Calculations on Co2 Fe7 Ge2 Mn5 (#6) with DFT-r2SCAN yield a cell volume per atom of 12.1 Å³/atom.